Computed values

At the r2SCAN+rVV10 level, the ligand transfer F* + HBr → Br* + HF, which hands Br to a top Al atom (originally bonded to 4 F and 2 O) on amorphous AlOF (1.39 nm² cell) (remark: one site of one small amorphous model; the starting site has a lower form) shows a length of the newly formed Br-Al bond in the product of 2.75 Å.